According to r2SCAN, CaGaH5 (space group P21) has a bulk elastic modulus of 13 GPa.
According to r2SCAN, MoLaO4 (space group C2/c, no. 15) has a bulk elastic modulus of 127 GPa.